Crystal  Symmetry  Case  Functional  Remark  Highest optical phonon frequency at Γ [cm^-1]
Cr2Mn  Cmcm  +1.6% biaxial strain in the (010) plane  r²SCAN  without LO-TO splitting  329
ordered In0.75Ga0.25As  No. 115  -  r²SCAN  without LO-TO splitting  247
YSi2  No. 191  +1.2% shear strain between [0001] and [1-100]  r²SCAN  without LO-TO splitting  405
Nb2MoZn  No. 123  -1.5% uniaxial strain along [110]  HSE  without LO-TO splitting  259
ordered Sc0.6Al0.4N  No. 139  -  r²SCAN  without LO-TO splitting  820
In4GaP3Sb2  R3m  at 2 GPa  MACE-MPA-0 (machine-learned potential)  without LO-TO splitting  325
WC-type ZrS  -  +2% biaxial strain in the (10-10) plane, other dimensions held  GFN1-xTB (tight binding)  without LO-TO splitting  188
TaTiMo10  No. 2  -  PET-MAD-S 1.6 (machine-learned potential)  without LO-TO splitting  254
Na2CsNbO4  No. 121  on the lattice of Na2TlNbO4  GGA-PBEsol  without LO-TO splitting  813
Ta2NbWS6  No. 146  -  r²SCAN  without LO-TO splitting  442
ScTaO4  No. 36  -  GGA-PBEsol  without LO-TO splitting  960
InGaAl2O6  No. 160  -  r²SCAN  without LO-TO splitting  726